Simulation summary

- tetragonal Mg5Ag4Au in P4/mmm: r²SCAN mean Bader charge (Mg) 1.57 e, mean Bader charge (Ag) -1.50 e, mean Bader charge (Au) -1.82 e